Computed values

With HSE, we obtain for KNaNpCl₆ (space group Cm) a largest local spin magnetic moment μ_spin of 3.055 Bohr magnetons.